Calculated properties

In experiments on Cs1 Cu2 I3 (Cmcm), the density is 5.01 g/cm³ (single crystal). According to r²SCANh, orthorhombic Cs1 Cu2 I3 [Cmcm] has a calculated minimum direct energy gap of 3.12 eV and a crystal density of 4.92 g/cm3.
At the DFT (r2SCAN) level, tetragonal Fe1 Ni1 Se2 [P4/nmm] shows a ΔEf of -0.32 eV/atom.